Simulation summary

According to DFT-r2SCAN, orthorhombic AlCaGaIr (No. 36) has an orbital-resolved DOS at E<sub>F</sub> for Ca 3d (eV⁻¹ per Ca atom) of 0.32, an orbital-resolved DOS at E<sub>F</sub> for Ir 5d (eV⁻¹ per Ir atom) of 0.42, an orbital-resolved DOS at E<sub>F</sub> for Ga 4s (eV⁻¹ per Ga atom) of 0.048, an orbital-resolved DOS at E<sub>F</sub> for Ga 4p (eV⁻¹ per Ga atom) of 0.43 and an orbital-resolved DOS at E<sub>F</sub> for Al 3p (eV⁻¹ per Al atom) of 0.43.